DFT results

B20 PtAl in P2₁3, nickel substitutional on platinum (Ni_Pt), 1 out of 32 by DFT (PBEsol) (remark: doubtful) → density of electronic states g(E) within roughly 0.4 eV on either side of the Fermi level 0.204 states/eV per atom